{"formula": "ScAlN2 (scandium aluminum nitride)", "sg": "Cm, No. 8", "case": "biaxial ε∥ = -1%, (010) plane", "xc": "PET-MAD-S 1.6+D3(BJ) (machine-learned potential)", "mean atomic volume [Å^3/atom]": 12.0}
{"formula": "Pb2CaTa3O9 (lead calcium tantalum oxide)", "sg": "P4/mmm, No. 123", "xc": "MACE-MPA-0 (machine-learned potential)", "heat of formation [eV per atom]": -2.47}
{"formula": "SrCaTiO4", "sg": "I4mm", "case": "-3% biaxial strain in the (001) plane", "xc": "rigid-ion Morse (force field)", "mean atomic volume [Å^3/atom]": 12.7}
{"formula": "MgCdZn2O4 (magnesium cadmium zinc oxide)", "sg": "P3m1, No. 156", "case": "P3m1 ordering, 30% unlike pairs", "xc": "PBE", "D_calc [g/cc]": 5.126, "average distance from each atom to its closest neighbor [angstrom]": 2.017, "a-axis lattice constant [angstrom]": 3.362, "lattice parameter c [angstrom]": 21.94}